Formula, Space group, System, Functional, Remark, Average electron effective mass [m_0]
monoclinic HgN3, P2_1/c, at 2 GPa, r2SCAN+D3(BJ), -, 1.27
cubic perovskite O3SnSr, -, -1.5% biaxial strain parallel to (111), r2SCAN, -, 0.24
rhombohedral Ge4Si, R-3m, at 4.5 GPa, PBEsol, doubtful: the gap is so narrow that the bands may be inverted, 0.28
Li4CdN2, C2/m, "+2.4% biaxial strain in the (0001) plane, other dimensions held", HSE06, doubtful, 0.57
K2Se5, C2/m, -, WC, doubtful: the gap is so narrow that the bands may be inverted, 0.19
trigonal AlGeHSr, P3m1, +1% biaxial strain parallel to (10-10), r2SCAN, -, 0.26
InAl2B2Sb4As, Imm2, -, optPBE-vdW, -, 0.18
rhombohedral Cd6MgS7, R3m, -0.75% biaxial strain parallel to (0001), r2SCAN, -, 0.18
monoclinic C4H9N, P2_1/c, [100]–[010] shear strain: +2.25%, r2SCAN+D3(BJ), doubtful: the cell may not be fully relaxed, 1.27
tetragonal CSe2, P4_2/mnm, at 2 GPa, rVV10, -, 0.63
orthorhombic CS2, Cmce, at 0.5 GPa, HSE06+D3, -, 1.12
monoclinic In2S3, Cc, uniaxial strain ε = -3% along [010], r2SCAN, -, 0.24